tetragonal (P42/nmc) Hf0.5Zr0.5O2 with Pr on 6.25% of the cation sites and compensating vacancies on 1.56% of the O sites, stress-free, one quasi-random Hf15Zr15Pr2O63 cell; r2SCAN+rVV10 (remark: the tetragonal cell is distorted, and is tetragonal only on average); mean BEC of Pr: 4.20 e; mean BEC of Hf: 5.26 e; mean BEC of Zr: 5.36 e; mean BEC of O: -2.66 e